Simulation summary

SrVO3 in P21/m; r²SCAN+U (remark: without LO-TO splitting); highest optical phonon frequency at Γ 818 1/cm
NbInSr2O6 in #14, electrons; HSE06 + SOC; peak τ-scaled power factor σS²/τ at 300 K 9.1 ×10¹⁰ W/(m K² s); peak τ-scaled power factor σS²/τ at 600 K 19 ×10¹⁰ W/(m K² s); peak τ-scaled power factor σS²/τ at 900 K 21 ×10¹⁰ W/(m K² s)
CsTl2MnCl5 in I4/mcm; r²SCAN+U+rVV10; √⟨u²⟩ per Cartesian component for Cs at 298 K 0.161 Å; √⟨u²⟩ per Cartesian component for Tl at 298 K 0.189 Å; √⟨u²⟩ per Cartesian component for Mn at 298 K 0.147 Å; √⟨u²⟩ per Cartesian component for Cl at 298 K 0.168 Å
monoclinic HfF4, T = 300 K; DFT-r2SCAN; 50% quantile of the κ_L-weighted phonon frequency distribution 49 1/cm; 90% quantile of the κ_L-weighted phonon frequency distribution 156 1/cm
ScBi3O7 in #20, holes; r²SCAN + SOC (remark: The undoped crystal's own electrons and holes change the coefficient by 10 μV/K or more up to 10²⁰ per cm³ at 300 K, up to 10²¹ at 600 K and up to 10²¹ at 900 K, and the second set's often at heavier doping and lower temperature too. Those values, of which some even have their sign reversed, hang on the overlap, and on giving electrons and holes the same relaxation time. r2SCAN can close a real gap. HSE06 gives these bands a gap of 0.12 eV); Seebeck coefficient at 900 K and a carrier concentration of 1e+18 cm⁻³ -18 μV K⁻¹; Seebeck coefficient at 900 K and a carrier concentration of 1e+19 cm⁻³ -17 μV K⁻¹; Seebeck coefficient at 900 K and a carrier concentration of 1e+20 cm⁻³ -7 μV K⁻¹; Seebeck coefficient at 900 K and a carrier concentration of 1e+21 cm⁻³ 65 μV K⁻¹
Hf2La2O7 in #4; DFT-r2SCAN; E_coh with spin-orbit coupling 7.41 eV per atom
VY3O6 in #36; r²SCAN+U; √⟨u²⟩ per Cartesian component for Y at 298 K 0.068 Å; √⟨u²⟩ per Cartesian component for V at 298 K 0.067 Å; √⟨u²⟩ per Cartesian component for O at 298 K 0.080 Å
La2BaSe4 in #62, T = 300 K; r²SCAN+rVV10; median free path of the heat carriers 13 nm; median group velocity of heat-carrying phonons 1.7 km s⁻¹; median lifetime of heat-carrying phonons 8.0 ps